Simulation summary

Crystal; Space group; Case; Method; Result
Al3Pd2Sm; P6/mmm; -; r²SCAN; "rms displacement along one axis at 298 K (Sm) 0.077 Å; rms displacement along one axis at 298 K (Pd) 0.081 Å; rms displacement along one axis at 298 K (Al) 0.084 Å"
HfBa2Se2S2; I4/mmm; holes; HSE06+SOC; "Seebeck coefficient at 300 K (doping 1e+18 per cm³) 472 μV/K; Seebeck coefficient at 300 K (doping 1e+19 per cm³) 282 μV/K; Seebeck coefficient at 300 K (doping 1e+20 per cm³) 146 μV/K; Seebeck coefficient at 300 K (doping 1e+21 per cm³) 70 μV/K"
orthorhombic lanthanum titanium trioxide; -; -; HSE06; "electronic permittivity 5.15; refractive index 2.27; birefringence 0.049; reflectance below the gap 0.151; electronic polarisability 8.74 Å³ per formula unit"
LaYO3; Ibca; -; r²SCAN; "thermal pressure at 300 K (a) 2.8 MPa/K; thermal pressure at 300 K (b) 3.0 MPa/K; thermal pressure at 300 K (c) 2.7 MPa/K"
GaRbH2AsO4F3; C2/c; electrons in the conduction band; HSE06+SOC; "Seebeck coefficient at 600 K (doping 1e+18 per cm³) -501 μV/K; Seebeck coefficient at 600 K (doping 1e+19 per cm³) -306 μV/K; Seebeck coefficient at 600 K (doping 1e+20 per cm³) -130 μV/K"
MgTiN2; Pnma; -; r²SCAN; "energy above hull 36 meV/atom; cohesive energy 5.52 eV/atom; density 3.64 g/cm³"
Rh3Te4; C2/m; -; r²SCAN; "rms displacement along one axis at 298 K (Rh) 0.089 Å; rms displacement along one axis at 298 K (Te) 0.084 Å"
BiMg2CaAs; P3m1; at 300 K; r2SCAN+rVV10; "lattice thermal conductivity (a) 3.7 W/(m K); lattice thermal conductivity (b) 3.7 W/(m K); lattice thermal conductivity (c) 3.3 W/(m K)"